DFT results

Compound & Symmetry & System & Method & Remark & Result \\
\hline
ordered Hf0.5Zr0.5O2 & Pc & defect pair of magnesium at the hafnium position and hydrogen at an interstitial site, spin-polarized, total moment 0 μB at charge state +1 and 1 μB at charge state 0 & DD-r²SCAN & one charge is never the lowest (negative U); one vibration describes it poorly; the host also self-traps holes; from an extrapolated curve; such barriers missed their lab check, and real ones can be far lower & hole capture barrier from Marcus theory (initial charge state 0) 0.29 eV \\
zinc-blende SiC & - & vacancy on the carbon sublattice, spin-polarized, total moment 0 μB at charge state +2 and 1 μB at charge state +1 & HISS & the carrier changes its orbital on the way; such barriers missed their lab check, and real ones can be far lower & nonradiative electron capture barrier in the Marcus approximation, charge state +2 before capture 0.00 eV; classical h⁺ capture barrier (CCD curve crossing, q_initial = +1) 0.73 eV; hole capture barrier from Marcus theory (initial charge state +1) 0.92 eV \\
zinc-blende ZnS & F-43m & Au on Zn's site, net spin 2 μB at charge +1 and 1 μB at charge 0 & DD-r²SCAN & such barriers missed their lab check, and real ones can be far lower & hole capture barrier from Marcus theory (initial charge state 0) 0.03 eV \\
β-Ga2O3 & C2/m & defect pair of carbon at the oxygen position and hydrogen at an interstitial site, 3-fold Ga-coordinated O site, mean distance 1.91 Å, total magnetic moment 0 μB for q = +1 and 1 μB for q = 0, metastable configuration for q = +1 & DFT-r2SCAN & a lower electronic state was found; one charge is never the lowest (negative U); one vibration describes it poorly; the host also self-traps holes; from an extrapolated curve; such barriers missed their lab check, and real ones can be far lower & hole capture barrier from Marcus theory (initial charge state 0) 0.12 eV \\
cubic diamond (C) & - & substitutional zirconium, spin-polarized, total moment 1 μB at charge state +1 and 0 μB at charge state 0 & DD-r²SCAN & such barriers missed their lab check, and real ones can be far lower & hole capture barrier from Marcus theory (initial charge state 0) 0.12 eV \\
monoclinic HfO2 & - & defect pair of a vacancy on the oxygen sublattice and a vacancy on the oxygen sublattice, at O sites with 4 Hf neighbors (average 2.20 Å) and 3 Hf neighbors (average 2.08 Å), spin moment 0 μB in the +2 charge state and 1 μB in the +1 charge state, with the +2 charge state in a metastable structure & DFT-HSE06 & the pair isn't bound at some charges; the host also self-traps holes; such barriers missed their lab check, and real ones can be far lower & hole capture barrier from Marcus theory (initial charge state +1) 2.39 eV \\
Si & - & defect pair of substitutional tellurium and oxygen at an interstitial site, spin-polarized, total moment 1 μB at charge state +1 and 0 μB at charge state 0 & DFT-HSE06 & depends on the cell's size; such barriers missed their lab check, and real ones can be far lower & nonradiative electron capture barrier in the Marcus approximation, charge state +1 before capture 0.13 eV \\
wurtzite AlN & P63mc & C on Al's site, net spin 0 μB at charge -1 and 1 μB at charge -2, in a metastable form at charge -1 & DFT-HSE06 & it has rearranged away from the named sites; one charge is never the lowest (negative U); the carrier changes its orbital on the way; one vibration describes it poorly; from an extrapolated curve; such barriers missed their lab check, and real ones can be far lower & nonradiative electron capture barrier in the Marcus approximation, charge state -1 before capture 0.33 eV \\